With hybrid DFT (HSE06), we obtain for substitutional magnesium on the silicon site in 3C-SiC (F-43m) (3C polytype, charge 0, spin 1, about C3v symmetry, nucleus: C with 3 Si at 1.82 Å and 1 Mg at 2.04 Å, 3.44 Å from the atom with the most spin) an isotropic HFCC for ¹³C of -2.93 MHz, a dipolar part of the ¹³C hyperfine interaction, (A∥ − A$_{iso}$)/2 of -0.43 MHz, an integrated spin magnetization in the atom's Voronoi volume of 0.010 electrons, a s-orbital spin population in the atom's PAW sphere of -0.001 electrons and a site-projected net spin of p character (PAW sphere) of 0.007 electrons.

With hybrid DFT (HSE06), we obtain for a substitutional lithium dopant in diamond (C) (charge +1, spin 1, about C3v symmetry, nucleus: C with 3 C at 1.51 Å and 1 Li at 2.24 Å, 2.78 Å from the atom with the most spin) (remark: may be spin-contaminated) an isotropic HFCC for ¹³C of -36.3 MHz, a dipolar part of the ¹³C hyperfine interaction, (A∥ − A$_{iso}$)/2 of -17.6 MHz, an integrated spin magnetization in the atom's Voronoi volume of -0.330 electrons, a s-orbital spin population in the atom's PAW sphere of -0.017 electrons and a site-projected net spin of p character (PAW sphere) of -0.195 electrons.